DFT results

Hf$_4$AuInC$_2$ in No. 187; DFT (r2SCAN); absorptive part ε$_2$ of the interband dielectric function averaged from 800 to 2500 nm: 28
BaCuAl$_2$ in No. 160; DFT (r2SCAN); absorptive part ε$_2$ of the interband dielectric function averaged from 800 to 2500 nm: 23
Sc$_4$InC$_2$Bi in No. 187; DFT (r2SCAN); absorptive part ε$_2$ of the interband dielectric function averaged from 800 to 2500 nm: 25
LaNiAl in No. 14; DFT (r2SCAN); absorptive part ε$_2$ of the interband dielectric function averaged from 800 to 2500 nm: 35
La2Ru2Si in C2/c; DFT (r2SCAN); absorptive part ε$_2$ of the interband dielectric function averaged from 800 to 2500 nm: 31
TaMoIr2 in I4/mmm; DFT (r2SCAN); absorptive part ε$_2$ of the interband dielectric function averaged from 800 to 2500 nm: 20
Zr$_6$PdAs$_2$ in No. 189; DFT (r2SCAN); absorptive part ε$_2$ of the interband dielectric function averaged from 800 to 2500 nm: 36
YSc$_3$Pt$_4$ in No. 123; DFT (r2SCAN); absorptive part ε$_2$ of the interband dielectric function averaged from 800 to 2500 nm: 8.2
RhPt$_6$Cu in No. 123; DFT (r2SCAN); absorptive part ε$_2$ of the interband dielectric function averaged from 800 to 2500 nm: 80
TaPtGe in No. 62; DFT (r2SCAN); absorptive part ε$_2$ of the interband dielectric function averaged from 800 to 2500 nm: 28
Y$_4$Ni$_3$Ga$_{16}$ in No. 123; DFT (r2SCAN); absorptive part ε$_2$ of the interband dielectric function averaged from 800 to 2500 nm: 46
Ti$_5$FeRh$_4$ in No. 123; DFT (r2SCAN); absorptive part ε$_2$ of the interband dielectric function averaged from 800 to 2500 nm: 44
WCoNi$_2$ in No. 119; DFT (r2SCAN); absorptive part ε$_2$ of the interband dielectric function averaged from 800 to 2500 nm: 37
Ti$_3$MoC$_4$ in No. 139; DFT (r2SCAN); absorptive part ε$_2$ of the interband dielectric function averaged from 800 to 2500 nm: 23
Sc4GeBiSe2 in P2/m; DFT (r2SCAN); absorptive part ε$_2$ of the interband dielectric function averaged from 800 to 2500 nm: 8.1
YPd$_6$Cu$_5$ in No. 65; DFT (r2SCAN); absorptive part ε$_2$ of the interband dielectric function averaged from 800 to 2500 nm: 31